HSE06 run on Cu₅Ta(101) surface (space group No. 123), 10.5 Å film finished: vacuum work function = 4.36 eV
r2SCAN run on HfNb2N (space group P4/nmm), (100) surface, 8.1 Å film finished: vacuum work function = 3.46 eV
PBEsol run on NiAl5 (space group P4/mmm), (110) surface, 7.9 Å film finished: vacuum work function = 4.51 eV
r2SCAN+rVV10 run on Al₅Fe(001) surface (space group No. 51), 20.8 Å film finished: vacuum work function = 4.41 eV
optB88-vdW run on Ta2NbC3 (space group P-3m1), (10-10) surface, 10.9 Å film finished: vacuum work function = 4.09 eV
r2SCAN run on SiTi₂(101̄0) surface (space group No. 194), 15.2 Å film finished: vacuum work function = 4.14 eV
r2SCAN+rVV10 run on L12-ordered Fe₃Pt(311) surface, 4.4 Å film finished: vacuum work function = 4.61 eV
PBEsol run on Ca₂IrPdZn(100) surface (space group No. 44), 6.2 Å film finished: vacuum work function = 3.60 eV
optPBE-vdW run on Al₅Ru₆Ti(010) surface (space group No. 65), 19.0 Å film finished: vacuum work function = 4.86 eV
r2SCAN run on Ir₂RuW₃(101) surface (space group No. 123), 8.0 Å film finished: vacuum work function = 4.64 eV
HSE06 run on CaRuY₂(110) surface (space group No. 123), 4.8 Å film finished: vacuum work function = 3.11 eV
PBEsol run on La₃ScZn₄(110) surface (space group No. 123), 12.3 Å film finished: vacuum work function = 3.21 eV
PBEsol run on Hf₂NbO₈Ti(100) surface (space group No. 65), 10.1 Å film finished: vacuum work function = 4.99 eV
BEEF-vdW run on AsHgSbSn₃(001) surface (space group No. 11), 8.9 Å film finished: vacuum work function = 4.34 eV
LDA run on Ga₃Pt₂Sc₃(101̄0) surface (space group No. 189), 18.3 Å film finished: vacuum work function = 3.99 eV
WC run on W2Co3Ni3 (space group R32), (10-10) surface, 5.8 Å film (remark: doubtful) finished: vacuum work function = 4.33 eV
PBEsol run on Cu₅Ni₂Pt(100) surface (space group No. 139), 5.4 Å film finished: vacuum work function = 5.04 eV
BEEF-vdW run on Co₂Ge₄La₃(010) surface (space group No. 12), 8.3 Å film finished: vacuum work function = 3.58 eV
HSE06 run on HfNiSc(001) surface (space group No. 62), 15.3 Å film finished: vacuum work function = 2.92 eV
v2-sregTM run on CaLaSe₂(001) surface (space group No. 141), 17.8 Å film (remark: doubtful) finished: vacuum work function = 2.35 eV
mBEEF run on L21 AlPd₂Sc(110) surface, 8.9 Å film finished: vacuum work function = 4.09 eV
HSE06 run on AgO₃Se, neutral vacancy on the O sublattice (3-fold site) in a sheet, 20-atom cell (remark: doubtful) finished: vacuum work function = 6.36 eV
r2SCAN run on Au₂BaCa₂(100) surface (space group No. 139), 9.6 Å film finished: vacuum work function = 2.74 eV
r2SCAN+rVV10 run on CaIn₂Pd₄(100) surface (space group No. 136), 3.9 Å film finished: vacuum work function = 4.21 eV
PBEsol run on Br₄Cl₂IrK₂(110) surface (space group No. 12), 11.5 Å film finished: vacuum work function = 5.86 eV
MS-PBEl run on PdZn5 (space group P-62m), (10-10) surface, 16.3 Å film finished: vacuum work function = 3.92 eV
PBEsol run on AsNbP₂Ta₂(010) surface (space group No. 38), 10.0 Å film finished: vacuum work function = 4.21 eV
HSE06 run on CoGaTi₂(110) surface (space group No. 123), 5.9 Å film finished: vacuum work function = 4.19 eV
HSE06 run on CsCl-type LaAg (space group Pm-3m), (110) surface, 13.3 Å film finished: vacuum work function = 2.88 eV
r2SCAN+rVV10 run on Mo₂V₂W(101̄1) surface (space group No. 166), 7.2 Å film finished: vacuum work function = 3.73 eV
PBEsol run on Ta2W2Mo (space group R-3m), (11-20) surface, 9.0 Å film finished: vacuum work function = 4.77 eV
MS0 run on Al₆La₂Pd, (10-10) film, about 10 Å thick (on the ordered crystal's own axes), with Ga for the outermost Al finished: vacuum work function = 2.98 eV